compound	case	functional	remark	C_Q (e²qQ/h) of ²H [MHz]	electric-field-gradient (EFG) asymmetry η
a-InGaZnO<sub>4</sub> at a low density of 4.75 g/cm³	H atom (of a hydroxyl; nearest O at 0.966 and 2.33 Å; its O has Zn at 2.02 Å (which has 4 O), Zn at 2.16 Å (5 O), In at 2.31 Å (3 O)) at interstitial H (charge -1; as a hydroxyl; nearest metals Zn at 2.6 Å, Zn at 2.6 Å, In at 2.7 Å, Ga at 2.8 Å and Ga at 3.1 Å)	r²SCAN	such values missed their lab check, which had only other elements; a learned potential made the glass; metals trap two of the electrons, and in HSE06 such forms are almost never as stable as charge +1	0.302	0.04